Simulation summary

compound & case & method & remark & result \\
\hline
unmodified rhodium (111) & ordered monolayer of the sulfonic acid C18H38O3S (R-SO3H → RSO3* + ½ H2, R = octadecyl) & optB88-vdW on rev-vdW-DF2 geometries & this kind of calculation missed its lab check & energetically most favorable coverage on a per-molecule basis (out of 3.22, 4.02 and 4.6) 4.60 molecules/nm² \\
hydroxyl-terminated beta-Ga2O3 (010) surface carrying 5.8 OH/nm² at terminal sites and 5.8 OH/nm² at bridging sites & O atom (in C4H10AlO; bonded to C and Al, and to Ga of the surface; accepting an H bond from O) of the adsorbed product of the step O-H* + AlMe2(OiPr) → O-AlMe(OiPr)* + CH4, adsorbed at an areal density of 0.73/nm² & r2SCAN on r2SCAN+rVV10 geometries & the product may have lower forms & Q_Bader of O (ground state) -1.33 e; Bader atomic charge q(O) in the core-hole final state, hole charge counted -0.79 e; core-hole-induced increase in the adsorbate's Bader electron count (overestimates CT) 0.20 \\
Al2O3-on-silicon system with (001) substrate orientation & O atom (bonded to 3 Al at 1.82 to 2.11 Å; 4.7 Å from the defect's centre; 6.7 Å into the amorphous Al2O3 from the interface) at an O vacancy (charge +2; 3.8 Å into the amorphous Al2O3 from the interface) in a stack & HSE06 ΔSCF & atoms' shifts narrowly missed their lab check; one small model of the interface; includes a wider rearrangement of the stack; an unsure alignment & O 1s BE shift vs. the same atom without the defect 1.61 eV \\
In-Ga-Zn oxide (amorphous, 1:2:1 metal atomic ratio) & Ga atom (bonded to 5 O; 3.33 Å from the defect) at an O vacancy holding two H (charge +2; as one H on metal and a hydroxyl; the missing O was bonded to 2 In, 1 Ga and 1 Zn; nearest metals Zn at 2.0 Å, In at 2.2 Å, In at 2.3 Å, Ga at 2.5 Å and In at 3.4 Å) & r²SCAN & such values missed their lab check; a learned potential made the glass & C_Q (e²qQ/h) of ⁷¹Ga 13.0 MHz; electric field gradient asymmetry parameter 0.61 \\